Simulation summary

According to WC, Mo2 Nb1 Ti1 (space group Imm2) (on the lattice of NbWMo2) has an average DOS within approximately ±0.2 eV of the Fermi level of 0.916 states/eV per atom and a mean Fermi velocity ⟨vF⟩ of 4.091 10⁵ m/s. At the HSE06 level, As1 Cu1 Se1 Si1 (space group R3m) (remark: doubtful) shows a calculated lowest direct bandgap of 0.244 eV. At the PBEsol level, Al2 Ga3 N4 P1 (space group Cm) (+1% biaxial strain in the (010) plane) (remark: without LO-TO splitting) shows a maximum zone-center phonon frequency (no LO-TO splitting) of 661 cm⁻¹. According to HSE06, Bi1 In1 Mg2 (space group P4/mmm) has an average DOS within approximately ±0.4 eV of the Fermi level of 0.316 states/eV per atom. According to r2SCAN, Mg1 Pd5 (space group Cmmm) has an average DOS within approximately ±0.2 eV of the Fermi level of 0.963 states/eV per atom. According to MACE-MPA-0 (machine-learned potential), Pt3Sn4 (space group C2/m) has an elastic-constant Debye temperature TD of 186.0 K. According to r2SCAN, Ga2O3 (space group R3m) (-1.5% biaxial strain in the (0001) plane) has a cell length a of 3.104 Å, a c lattice constant of 18.08 Å, a crystal density of 6.191 g/cm^3, a ⟨dNN⟩ of 1.930 Å, a shortest O–neighbor distance in the first coordination shell of 1.793 Å and a longest O bond length in the first coordination shell of 2.060 Å. In the lab, unstrained Ga2O3 (α, R-3c) shows a density of 6480 kg/m³. At the r2SCAN level, Co2 La1 Lu1 Si2 (space group Imma) (+1.2% uniaxial strain along [100]) shows a cell length a of 5.501 Å, a cell length b of 5.459 Å, a crystal density of 7.263 g/cm^3, a ⟨dNN⟩ of 2.503 Å, a shortest La–neighbor distance in the first coordination shell of 2.996 Å and a longest La bond length in the first coordination shell of 3.965 Å. At the SevenNet-0 (machine-learned potential) level, TaPO5 (space group P4/nmm) shows a formation energy of -2.61 eV/atom. At the rigid-ion Morse (force field) level, Ge1 O4 Zr1 (space group Cmmm) shows a Hill shear modulus of 135.2 GPa, an aggregate Young's modulus Y (VRH) of 348.5 GPa, a Hill-averaged Poisson ratio of 0.288, a longitudinal acoustic velocity (polycrystalline average) of 8.932 km s⁻¹, a transverse sound velocity vt of the polycrystalline aggregate of 4.870 km s⁻¹ and an elastic-constant Debye temperature TD of 725.9 K. According to rigid-ion Morse (force field), ordered Mg₂Ge₀.₅Si₀.₅O₄ (space group P3m1) has a K0 of 110 GPa. According to MACE-MPA-0+D3(BJ) (machine-learned potential), Sb4 Se3 (space group R3̄m) (+1% uniaxial strain along [1-100]) (remark: without LO-TO splitting) has a maximum zone-center phonon frequency (no LO-TO splitting) of 176 cm⁻¹.